Task: estimate the DFT-r2SCAN result for cotunnite HfO2 ((100)-plane biaxial strain: -1.5%).
Answer: a 5.582 Å, cell parameter along the b axis 3.250 Å, unit-cell parameter c 6.342 Å, crystal density 12.15 g/cm3, mean nearest-neighbor separation 2.113 Å and minimum distance from O to its nearest neighbors 2.090 Å
In experiments on unstrained HfO2 (tetragonal, P42/nmc), the density is 10 g/cm³ (high-temperature form).